Computed values

O/Pt(111) with 5.0 O atoms nm⁻² adsorbed on the originally clean surface, 0.80 nm² cell by rev-vdW-DF2//r²SCAN+rVV10 (remark: r2SCAN+rVV10 missed its lab check on level shifts; r2SCAN+rVV10's magnetism here may be an artefact) => work function 6.12 eV, work function change relative to the unmodified surface 0.19 eV
pseudomorphic Pd on Hf(0001), 3 monolayers by r²SCAN+rVV10 (remark: the slab's magnetism may be an artefact) => work function 4.87 eV, nearest-neighbor distance from the first layer to substrate Hf 2.69 angstrom, top-layer spin magnetic moment per atom (Hirshfeld, absolute value) 0.39 μB, top-layer d-band center, εd − EF -1.57 eV
surface-bound CHC on the Al-terminated (001) plane of theta-phase CuAl2, 1.46 nm² cell by rev-vdW-DF2 (remark: the surface itself rearranges; lies above a mixture of thinner and denser layers in rev-vdW-DF2; may be far too high, as forms that rebuild the surface were set aside; the thin slab's top layer has slid) => WF at 6.8 per nm² 3.53 eV, average QTAIM (Bader) charge per adsorbate at 6.8 nm⁻² -2.55 e
CHC(ads) on W(110), 1.14 nm² cell by rev-vdW-DF2 => WF at 0.9 per nm² 4.90 eV, average QTAIM (Bader) charge per adsorbate at 0.9 nm⁻² -1.44 e, WF at 1.8 per nm² 4.78 eV, average QTAIM (Bader) charge per adsorbate at 1.8 nm⁻² -1.45 e, WF at 2.6 per nm² 4.64 eV, average QTAIM (Bader) charge per adsorbate at 2.6 nm⁻² -1.45 e
an adlayer of SiF on Si-terminated C54-TiSi2(111), 1.36 nm² cell by rev-vdW-DF2 => WF at 0.7 per nm² 4.83 eV, average QTAIM (Bader) charge per adsorbate at 0.7 nm⁻² -0.34 e, WF at 8.8 per nm² 6.06 eV, average QTAIM (Bader) charge per adsorbate at 8.8 nm⁻² -0.15 e
pseudomorphic Au on Os(0001), 1 monolayer by r²SCAN+rVV10 => work function 5.26 eV, nearest-neighbor distance from the first layer to substrate Os 2.92 angstrom, QTAIM (Bader) charge per atom of the first layer -0.11 e, top-layer spin magnetic moment per atom (Hirshfeld, absolute value) 0.00 μB, top-layer d-band center, εd − EF -4.19 eV
WSi2 (I4/mmm), free-standing wire, 1.65 nm across and running along [100],, 51 atoms per repeat, as W17Si34 by PBEsol on rescaled r²SCAN geometries (remark: this method missed its lab check on elements' work functions) => work function 4.62 eV
Ru (P63/mmc), free-standing 2.35 nm thick (0001) film, 11 atomic layers by DFT (r2SCAN) (remark: this method missed its lab check on elements' work functions) => work function 4.99 eV
RhAl (Pm-3m), free-standing 0.57 nm diameter [110] nanowire, 8 atoms per repeat, as Al4Rh4 by RPBE on rescaled r²SCAN geometries (remark: this method missed its lab check on elements' work functions) => work function 4.20 eV
Cl-adsorbed NiAl(110) (θ = 8.7 Cl/nm², initially adsorbate-free surface), 0.92 nm² cell by RPBE//r²SCAN+rVV10 (remark: r2SCAN+rVV10 missed its lab check on level shifts) => work function 4.66 eV, work function change relative to the unmodified surface 0.04 eV
initially bare RuAl(110), after adsorbing 12.0 S per nm², 1.00 nm² cell by r²SCAN+rVV10 (remark: a rebuilt layer, which a real surface needn't reach; r2SCAN+rVV10's magnetism here may be an artefact; this method missed its lab check on level shifts) => work function 6.19 eV, work function change relative to the unmodified surface 1.35 eV
an adlayer of atomic Al on Mo(111), 1.2 nm² cell by rev-vdW-DF2 (remark: at best metastable in rev-vdW-DF2) => WF at 17.5 per nm² 4.73 eV, average QTAIM (Bader) charge per adsorbate at 17.5 nm⁻² 0.30 e
pseudomorphic Ni on Pt(100), 3 monolayers by r²SCAN+rVV10 => work function 4.60 eV, nearest-neighbor distance from the first layer to substrate Pt 2.57 angstrom, QTAIM (Bader) charge per atom of the first layer 0.23 e, top-layer spin magnetic moment per atom (Hirshfeld, absolute value) 0.87 μB, top-layer d-band center, εd − EF -1.54 eV
adsorbed SiCl layer on the Si-terminated (210) surface of TiSi (lattice constants b < c < a), 0.97 nm² cell by rev-vdW-DF2 => WF at 10.3 per nm² 5.47 eV, average QTAIM (Bader) charge per adsorbate at 10.3 nm⁻² -0.21 e, WF at 12.3 per nm² 5.38 eV, average QTAIM (Bader) charge per adsorbate at 12.3 nm⁻² -0.18 e
H overlayer of adatoms on Si-terminated CoSi2(111), 1.12 nm² cell by rev-vdW-DF2 => WF at 0.9 per nm² 5.08 eV, average QTAIM (Bader) charge per adsorbate at 0.9 nm⁻² -0.40 e, WF at 2.7 per nm² 4.91 eV, average QTAIM (Bader) charge per adsorbate at 2.7 nm⁻² -0.43 e, WF at 5.4 per nm² 4.60 eV, average QTAIM (Bader) charge per adsorbate at 5.4 nm⁻² -0.43 e
TaN (P-6m2), free-standing wire, 0.57 nm across and running along [10-10],, 12 atoms per repeat, as Ta6N6 by RPBE on rescaled r²SCAN geometries (remark: this method missed its lab check on elements' work functions; counted from a Fermi level inside its gap; run without spin, though it may be magnetic) => work function 3.55 eV
NiSi (Pnma), free-standing 1.19 nm diameter [100] nanowire, 48 atoms per repeat, as Ni24Si24 by RPBE on rescaled r²SCAN geometries (remark: this method missed its lab check on elements' work functions) => work function 4.61 eV
Ir(111), with a quarter layer of O in fcc hollows (2×2), after adsorbing 3.9 Cl per nm², 1.02 nm² cell by rev-vdW-DF2//r²SCAN+rVV10 (remark: r2SCAN+rVV10 missed its lab check on level shifts) => work function 6.59 eV, work function change relative to the unmodified surface 0.74 eV
single Ca atom on free-standing graphene with a six-atom vacancy (one ring removed) whose 6 edge atoms are each terminated by one H, where it lands, in a periodic sheet of 72 atoms by r²SCAN+rVV10 => work function of the atom-bearing side 3.32 eV
CO adlayer on Mo/Si-terminated t-MoSi2(110), 1.25 nm² cell by rev-vdW-DF2 (remark: a forced packing, past saturation) => WF at 12.0 per nm² 5.60 eV, average QTAIM (Bader) charge per adsorbate at 12.0 nm⁻² -0.40 e, WF at 13.6 per nm² 5.62 eV, average QTAIM (Bader) charge per adsorbate at 13.6 nm⁻² -0.41 e, WF at 16.8 per nm² 5.77 eV, average QTAIM (Bader) charge per adsorbate at 16.8 nm⁻² -0.43 e
an adlayer of atomic Co on Al/Co-terminated CoAl(110), 0.91 nm² cell by rev-vdW-DF2 (remark: at best metastable in rev-vdW-DF2; lies above a mixture of thinner and denser layers in rev-vdW-DF2) => WF at 18.6 per nm² 5.35 eV, average QTAIM (Bader) charge per adsorbate at 18.6 nm⁻² -0.23 e
one Li atom on free-standing graphene with a single C vacancy, at 4% biaxial tension, where it lands, in a periodic sheet of 71 atoms by r²SCAN+rVV10 => work function of the atom-bearing side 4.18 eV
overlayer of Al(CH3) on Al-terminated Al3Ta(110), 1.4 nm² cell by rev-vdW-DF2 => WF at 0.7 per nm² 3.97 eV, average QTAIM (Bader) charge per adsorbate at 0.7 nm⁻² 0.24 e, WF at 5.7 per nm² 4.52 eV, average QTAIM (Bader) charge per adsorbate at 5.7 nm⁻² 0.12 e, WF at 8.6 per nm² 4.71 eV, average QTAIM (Bader) charge per adsorbate at 8.6 nm⁻² 0.09 e
fully strained (unrelaxed in-plane) epitaxial Nb layer on Au(100), 2 monolayers by r²SCAN+rVV10 => work function 4.61 eV, nearest-neighbor distance from the first layer to substrate Au 2.89 angstrom, QTAIM (Bader) charge per atom of the first layer 0.62 e, top-layer spin magnetic moment per atom (Hirshfeld, absolute value) 0.00 μB, top-layer d-band center, εd − EF 0.81 eV
H/Cu(100) with 1.0 H atoms nm⁻² adsorbed on the originally clean surface, 1.01 nm² cell by rev-vdW-DF2//r²SCAN+rVV10 (remark: r2SCAN+rVV10 missed its lab check on level shifts) => work function 4.76 eV, work function change relative to the unmodified surface 0.00 eV
Si-terminated PtSi(011) bearing a NH2 adlayer (axes b < a < c), 1.58 nm² cell by rev-vdW-DF2 (remark: lies above a mixture of thinner and denser layers in rev-vdW-DF2) => WF at 5.7 per nm² 3.58 eV, average QTAIM (Bader) charge per adsorbate at 5.7 nm⁻² -0.73 e, WF at 6.3 per nm² 3.45 eV, average QTAIM (Bader) charge per adsorbate at 6.3 nm⁻² -0.72 e
overlayer of CHC on Si-terminated NiSi2(111), 1.15 nm² cell by rev-vdW-DF2 (remark: the surface itself rearranges; at best metastable in rev-vdW-DF2; lies above a mixture of thinner and denser layers in rev-vdW-DF2) => WF at 11.3 per nm² 3.48 eV, average QTAIM (Bader) charge per adsorbate at 11.3 nm⁻² -1.28 e
fully strained (unrelaxed in-plane) epitaxial Fe layer on Mo(110), 3 monolayers by r²SCAN+rVV10 => work function 4.28 eV, nearest-neighbor distance from the first layer to substrate Mo 2.57 angstrom, QTAIM (Bader) charge per atom of the first layer -0.04 e, top-layer spin magnetic moment per atom (Hirshfeld, absolute value) 3.08 μB, top-layer d-band center, εd − EF -1.14 eV
TaAs (I41md), free-standing wire, 0.95 nm across and running along [110],, 20 atoms per repeat, as Ta10As10 by PBEsol on rescaled r²SCAN geometries (remark: this method missed its lab check on elements' work functions; partly reconstructed from the ideal cut; counted from a Fermi level inside its gap) => work function 4.39 eV
Rh(111) surface covered with Me-amd ligands, 1.01 nm² cell, Me-amd: N,N'-dimethylacetamidinate by rev-vdW-DF2 => WF at 1.0 per nm² 4.06 eV, average QTAIM (Bader) charge per adsorbate at 1.0 nm⁻² -0.23 e, WF at 2.0 per nm² 3.36 eV, average QTAIM (Bader) charge per adsorbate at 2.0 nm⁻² -0.32 e, WF at 3.0 per nm² 2.85 eV, average QTAIM (Bader) charge per adsorbate at 3.0 nm⁻² -0.36 e
an adlayer of atomic Si on Si-terminated MnP-type RhSi(011) (axes b < a < c), 1.58 nm² cell by rev-vdW-DF2 => WF at 10.1 per nm² 4.69 eV, average QTAIM (Bader) charge per adsorbate at 10.1 nm⁻² 0.20 e, WF at 12.6 per nm² 4.66 eV, average QTAIM (Bader) charge per adsorbate at 12.6 nm⁻² 0.14 e, WF at 15.2 per nm² 4.76 eV, average QTAIM (Bader) charge per adsorbate at 15.2 nm⁻² 0.12 e
Pd2Si (P-62m), free-standing wire, 0.47 nm across and running along [2-1-10],, 8 atoms per repeat, as Pd5Si3 by RPBE on rescaled r²SCAN geometries (remark: this method missed its lab check on elements' work functions; partly reconstructed from the ideal cut) => work function 4.04 eV